First-principles data

r2SCAN+rVV10+SOC run on missing Se atom in free-standing puckered monolayer GeSe (remark: an unsure charge correction; such values missed their lab check) finished: charge-state transition level (+1/+2) referenced to the VBM = -0.53 eV, charge-state transition level (+1/+2) under the CBM = 2.10 eV, (+2/+1) charge transition level relative to the vacuum level = -5.50 eV, charge-state transition level (-2/-1) referenced to the VBM = 1.41 eV, charge-state transition level (-2/-1) under the CBM = 0.16 eV, (-1/-2) charge transition level relative to the vacuum level = -3.56 eV